{"compound": "Mg2SiGeN4", "space_group": "Pc", "method": "r²SCAN", "m_e* [m0]": 0.31}